DFT results

| crystal | space group | system | method | result |
|---|---|---|---|---|
| MgCd2Zn4Te7 | No. 160 | +1.5% biaxial strain in the (0001) plane | DFT-HSE06 | calculated min. direct gap 1.744 eV |
| Ta2MnOs | No. 123 | - | DFT-r2SCAN | formation energy -0.25 eV per atom |